DFT results

| formula | space group | theory | remark | compression modulus [GPa] | experimental value |
|---|---|---|---|---|---|
| CuBiO$_2$ | C2/m, no. 12 | PBEsol | - | 63 | - |
| TiAg2 | P6/mmm | r2SCAN | - | 122 | - |
| PdNi$_2$Ga | P4/mmm, no. 123 | PET-OMat-S (machine-learned potential) | - | 169 | - |
| 3C-SiC | F-43m | AFQMC | - | 226 | bulk modulus = 220 GPa (β) |
| Ba2IrZnO6 | Fm-3m | PBEsol | not the ground state | 141 | - |
| V$_2$NP | P6$_3$/mmc, no. 194 | PBEsol | - | 246 | - |
| BaSrAuO2I | C2/m | MACE-MPA-0 (machine-learned potential) | - | 41 | - |
| V$_2$Ti$_2$CN | Pm, no. 6 | PET-OMat-S (machine-learned potential) | - | 210 | - |
| CdSbP | P3m1, no. 156 | optB88-vdW | - | 38 | - |
| ScZn$_2$Si | P4/mmm, no. 123 | PET-OMat-S (machine-learned potential) | - | 84 | - |
| K$_2$SrMgBi$_2$ | P-4m2, no. 115 | PBEsol | - | 18 | - |
| ordered Ca$_{0.25}$Sr$_{0.75}$S | P4/mmm, no. 123 | PBEsol | - | 55 | - |
| CuSiAsS | R3m, no. 160 | PBEsol | - | 87 | - |
| MgMnSe$_2$ | Cm, no. 8 | PET-OMat-S (machine-learned potential) | not the ground state | 46 | - |
| Rb$_4$MgP$_2$ | R-3m, no. 166 | PET-MAD-S 1.6 (machine-learned potential) | - | 14 | - |
| SrNiAu2 | R3m | PBEsol | - | 64 | - |